DFT results

Crystal	Symmetry	Functional	Result
TiGeSi	C2/c	r²SCAN	average Bader volume of Ti 10.2 Å³; average Bader volume of Ge 17.4 Å³; average Bader volume of Si 17.2 Å³
La2TiS5	Pnma	r²SCAN	Ti–S nearest-neighbor distance 2.43 Å; La–S nearest-neighbor distance 2.87 Å
Au3InAl	P21/m	r²SCAN	elastic constant C46 -4.2 GPa
Sc4Pt5In	P4/mmm	r²SCAN	absorption cross section per particle volume (C_abs/V) for a small sphere immersed in water, 400 to 700 nm 28 μm²/μm³; absorption cross section per particle volume (C_abs/V) for a small sphere immersed in water, 700 to 1350 nm 6.0 μm²/μm³
EuGa2Se4	Cccm	r2SCAN+rVV10	maximum sphere-projected spin moment 6.90 μB
K2YGaBr6	R3	r2SCAN+rVV10	Y–Br nearest-neighbor distance 2.78 Å; Ga–Br nearest-neighbor distance 3.00 Å; K–Br nearest-neighbor distance 3.24 Å
Cs2VCl4F2	C2/m	r2SCAN+U+rVV10	2p-projected electron count per F site in the occupied bands 5.5; DOS-weighted average of E − E_VBM over occupied F 2p states -4.16 eV
calcium metavanadate (CaV2O6)	Pmn21	r²SCAN	mean net atomic charge of Ca from Bader analysis 1.66 e; mean net atomic charge of V from Bader analysis 2.26 e; mean net atomic charge of O from Bader analysis -1.03 e
Sc2Pd2Al	Immm	r²SCAN	plasma energy ħω_p 4.26 eV; RMS Fermi velocity 4.58 ×10⁵ m/s; ρ·λ 13.4 ×10⁻¹⁶ Ω m²; minimum unscreened plasma frequency 2.25 eV; maximum plasma energy ħω_p 5.50 eV; ρ × λ (best axis) 9.44 ×10⁻¹⁶ Ω m²
silver hexafluoroantimonate(V) (AgSbF6)	R-3	HSE	computed electronic band gap 3.81 eV
LiGdO2	P21/c	r²SCAN	density of states effective mass for electrons 0.56 m0; effective density of states for electrons at T = 300 K 1.1e+19 cm⁻³; CB1–CB2 separation within the CBM spin channel 0.68 eV; effective mass of holes 3.1 m0; density-of-states mass md* for holes 6.0 m0; 300 K effective density of valence-band states NV 3.7e+20 cm⁻³
Ag2GeBr4	Fdd2	r2SCAN+rVV10 shifted to the HSE06 gap	long-wavelength refractive index 2.28; ε_inf 5.20; optical constant n at 589 nm 2.40; long-wavelength refractive-index anisotropy 0.059; birefringence Δn at 589 nm 0.073; Abbe no. 13
perovskite LaPdO3	-	r²SCAN	ρλ product along the least favorable axis 50.0 ×10⁻¹⁶ Ω m²
cesium hydroxide (CsOH)	Pnma	r²SCAN	atomic volume 18.6 Å³ per atom
LaCu2Zn	R3m	r²SCAN	width of the energy range where the principal components of Re ε differ in sign 0.00 eV; average interband ε₂ between 800 and 2500 nm 37
Na4CuAuAs2	C2/m	r²SCAN	E above hull 0.0 meV atom⁻¹; cohesive energy 2.71 eV atom⁻¹; mass per unit volume 4.87 g/cm^3; formation energy per atom including spin-orbit coupling -0.539 eV atom⁻¹